First-principles data

Calculations on an O atom (bonded to 2 Ga and 1 Zn; 2.61 Å from the defect) at an O vacancy (charge 0; the missing O was bonded to 1 In and 2 Ga; nearest metals Ga at 1.3 Å, Ga at 1.7 Å, In at 2.5 Å, Ga at 3.1 Å and Ga at 3.4 Å) in amorphous In-Ga-Zn oxide (In:Ga:Zn = 1:4:1) with r2SCAN (remark: such values missed their lab check; a learned potential made the glass) yield a C_Q(¹⁷O) of 6.11 MHz and an EFG asymmetry parameter η of 0.37.
Calculations on NH₂O⁻ attack on a Si(OSiH₃)₂F-OSiH₃ cluster representing SiO₂ with Si–O bond rupture in aqueous medium (3 further explicit waters, etchant at 1 mol/L, associative path) with ωB97M-V/SMD//B3LYP-D4 (remark: this method missed its lab check) yield a Gibbs free energy of the product complex relative to the separated reactants at 25 °C of -31.3 kJ/mol.
With r2SCAN, we obtain for an O atom (bonded to 2 In and 2 Zn; 2.65 Å from the defect) at an O vacancy holding one H (charge -1; as H on metal; the missing O was bonded to 2 In and 1 Zn; nearest metals In at 1.6 Å, In at 1.8 Å, Zn at 2.3 Å, In at 3.2 Å and In at 3.3 Å) in amorphous In-Zn-O with In:Zn = 1:1 (remark: such values missed their lab check; a learned potential made the glass; the structure isn't a minimum in HSE06; it may ionize in a larger cell; metals trap two of the electrons, and in HSE06 such forms are almost never as stable as charge +1) a C_Q(¹⁷O) of -1.08 MHz and an EFG asymmetry parameter η of 0.54.
With r²SCAN+rVV10//rev-vdW-DF2, we obtain for the reaction CH₃C(O)O* + O* → CH₂C(O)O* + OH* on the Ir(211) surface (remark: not checked against measurements) a ΔE_r (each adsorbed species calculated separately) of 0.46 eV.
Calculations on interstitial C at the asymmetric 22° grain boundary (10 -9 -1 7)/(5 -11 6 7) in hcp Ru (site ranked 85 of 101 from the most stable by a learned potential, 0.84 solute atoms per nm²) with PBEsol (remark: not checked against measurements) yield a segregation energy relative to the most stable bulk Ru site (negative = bound) of 0.07 eV.
Calculations on the reaction HfCl3* → HfCl2* + Cl* (further dissociation; following HfCl4 → HfCl3* + Cl*; the grafted Hf is bonded to three N of the surface) on bare β-Si3N4(0001) (1.50 nm² cell) with transition-state theory on RPBE//r²SCAN+rVV10 (remark: not checked against measurements) yield a log10[k(100 °C)/s⁻¹] of 1.5, a log10[k(200 °C)/s⁻¹] of 3.9, a log10[k(300 °C)/s⁻¹] of 5.4 and a log10[k(400 °C)/s⁻¹] of 6.5.
Calculations on C₂H₄/RuAl(110), clean surface (coverage 1.00 per nm², intact) with r²SCAN+rVV10 yield a net charge of the adsorbed species by Bader partitioning of -0.46 e and an adsorbate-induced work function change of -0.36 eV.
Calculations on the gas-phase dissociative ionization e⁻ + WFCl → WF + Cl⁺ + 2 e⁻ with r²SCAN-D4//ωB97X-D3(BJ) (remark: not checked against measurements; includes a large, rough spin-orbit shift; a ground state's spin is unsure) yield a thermodynamic energy threshold E_thr at 0 K of 17.51 eV.